Computed values

Task: estimate the r2SCAN meta-GGA result for In2O3 (Ia-3) with Al on 6.25% of the In sites (1.9×10²¹ cm⁻³) (periodic array of neutral dopants, site beside 6 O, at the undoped r2SCAN lattice, a competing form, moved to the site beside 6 O, site symmetry 2) (remark: not checked against measurements).
Answer: energy relative to the preferred form with site symmetry -3 0.21 eV, mean radius R_1 of the first coordination shell of Al 2.010 Å, length of the shortest bond to aluminum 1.942 Å, d_max(Al–NN) 2.083 Å and Al offset from the regular lattice position 0.01 Å